Calculated properties

[HSE] Ti₅Sn₂ [C2/m], Sc_Ti (site 1 of 3), site fraction 1/20: average DOS within approximately ±0.4 eV of the Fermi level = 0.625 states/eV per atom